DFT results

1. Pd5Pb [C2/m]: hybrid DFT (HSE06) (remark: without LO-TO splitting) highest Γ-point phonon frequency 199 cm-1
2. Sc2Co3Ga [No. 166], uniaxial strain ∥ [1-100]: +0.5%: hybrid DFT (HSE06) volume per atom 13.9 Å³/atom
3. ordered Mg0.5Zn0.5SiSb1.5P0.5 [No. 1]: TASK calculated band-gap energy 1.42 eV
4. LaAuO2 [R-3m]: MACE-MPA-0 (machine-learned potential) volume per atom 19.6 Å³/atom
5. BaMgAsH [No. 156]: PBEsol on HSE06 bands + SOC spherically averaged electron mobility μn (300 K) 82.20 cm2/V·s, electron mobility in the ab plane at 300 K 95.81 cm2/V·s, electron mobility along the c axis at 300 K 54.98 cm2/V·s, hole mobility at 300 K averaged over x, y and z 49.63 cm2/V·s, hole mobility perpendicular to the c axis at 300 K 60.37 cm2/V·s, hole drift mobility μp (∥ c, T = 300 K) 28.16 cm2/V·s
6. HfTaIn4 [P4/mmm], +2% biaxial strain in the (001) plane, other dimensions held: DFT (r2SCAN) (remark: without LO-TO splitting) highest Γ-point phonon frequency 160 cm-1
7. MnNi5 [No. 65]: AM05 (remark: doubtful: it includes the strain energy of another functional's geometry) formation energy -0.04 eV atom⁻¹
8. Cd2HgS2Te [No. 44], (010) biaxial strain, ε = +1.5%: Stillinger-Weber (force field) (remark: without LO-TO splitting) highest Γ-point phonon frequency 356 cm-1